PBEsol ΔSCF on r²SCAN+rVV10 geometries predicts that a surface Ir atom (bonded to 9 Ir, and to 2 C of the adsorbate; 0.2 Å above the adsorbate-free surface's top heavy atom) beside intact adsorbed (1,3-cyclohexadiene)(methylcyclopentadienyl)iridium on pristine iridium (111) substrate (surface coverage 0.98 nm⁻²) (remark: its lab check passed, but had no case like this; partly dissociated, with a bond stretched by over 18%) has a binding energy of the Ir 4f7/2 photoemission line (zero at the Fermi level, calibrated using one measured line) of 60.65 eV and a XPS chemical shift of Ir 4f7/2 from the substrate component of -0.16 eV.